Simulation summary

| Formula | System | Theory | Remark | Decadic logarithm of the Eyring–Polanyi rate per bond in s⁻¹ at 80 °C in neat water | Decadic logarithm of the Eyring–Polanyi rate per bond in s⁻¹ at 160 °C in neat water |
|---|---|---|---|---|---|
| water attack on cluster-modeled GeO2 (Ge(OH)F2-OGe(OH)3) with Ge-O bond rupture in aqueous solution | neat H₂O, associative path, 3 added explicit H₂O | LC-ωPBE-D3(BJ)/SMD//B3LYP-D4 | this method missed its lab check; the change with temperature is unreliable | 9.1 | 8.1 |